gaseous WH2F2, name: difluorodihydridotungsten
functional: ωB97X-D3(BJ)
remark: a ground state's spin is unsure
W-H distance (center to ligand): 1.695 Å
W-F distance (center to ligand): 1.865 Å
F-W-F angle: 120 degrees
F-W-H angle: 110 degrees
H-W-H angle: 92 degrees

gaseous WH2F4⁻, doublet, anion of: tetrafluorodihydridotungsten
functional: ωB97X-D3(BJ)
W-H distance (center to ligand): 1.697 Å
W-F distance (center to ligand): 1.932 Å
smallest F-W-F angle: 88 degrees
largest F-W-F angle: 171 degrees
smallest F-W-H angle: 80 degrees
largest F-W-H angle: 144 degrees

gaseous WH2⁻, sextet, anion of: tungsten dihydride
functional: ωB97X-D3(BJ)
W-H distance (center to ligand): 1.887 Å
H-W-H angle: 179 degrees